Computed values

When the (Si_{C} + Ti_{Si}) complex in 4H-SiC [No. 186] (4H polytype, charge +3, spin 1/2, on the quasi-cubic site of C and the quasi-cubic site of Si, about Cs symmetry, nucleus: Si with 4 C at 1.85 to 1.92 Å, 2.81 Å from the atom with the most spin, mean of 2 alike) is calculated with HSE06 (remark: the ground state is unsure; the isotropic part lacks core polarization), the ²⁹Si a_iso is -10.4 MHz and the axial component b of the ²⁹Si hyperfine tensor (A∥ = a + 2b) is -0.36 MHz.